Simulation summary

SrLa12Sn2MoO24 [P-1, #2] was studied in DFT-r2SCAN, where its incompressibility equals 117 GPa. Within r2SCAN+rVV10, Mg3Al2As4 [P-3m1, #164] is found to have an incompressibility of 60 GPa. CoNi3 [Cmmm, #65] was studied in DFT-r2SCAN, where its incompressibility equals 219 GPa. AgAsSe2 [P-1, #2] was studied in r2SCAN+rVV10, where its incompressibility equals 26 GPa. Within r2SCAN+U, Ni2GeO4 [Pnma, #62] is found to have an incompressibility of 151 GPa. In the lab, Ni2GeO4 (Fd-3m) shows a bulk modulus of 203 GPa. Within DFT-r2SCAN, LiTi9Ta4NS25 [P3, #143] is found to have an incompressibility of 33 GPa. Mo2N [C2/m, #12] was studied in DFT-r2SCAN, where its incompressibility equals 319 GPa. Experiment gives Mo2N (phase not stated) a bulk modulus of 301 GPa. Cs2LuF5 [Cmcm] was studied in DFT-r2SCAN, where its incompressibility equals 30 GPa.